DFT results

r2SCAN gives Si substituting for Ru at the coincidence interface of RuAl(110) with Ti-terminated TiN(111) (most stable site, one solute atom per 1.64 nm², matched at 13:21 surface cells, rotated by 11.3°, TiN strained by 1.7% and -1.2%) (remark: an idealized interface, with no sites tried inside the TiN) a shortest Si-Ru distance from the solute of 2.60 Å, a shortest Si-Al distance from the solute of 2.61 Å, a shortest Si-Ti distance from the solute of 2.74 Å, a Bader charge of the Si solute of -1.06 e, a Hirshfeld magnetic moment of the Si solute of 0.00 μB and a Voronoi volume of the Si solute of 14.9 Å³.